DFT results

Calculations on ordered Cd₀.₃Hg₀.₁Zn₀.₆S (No. 6) with M06-SX (remark: doubtful: it includes the strain energy of another functional's geometry) yield an energy relative to the composition-weighted average of Hg₂Zn₃S₅ and Cd₂Zn₃S₅ in their R3m forms of -0.318 meV per atom.